Calculated properties

IrSrZn2 (R3m, #160) by r²SCAN+SOC -> volume per atom 22.1 A^3/atom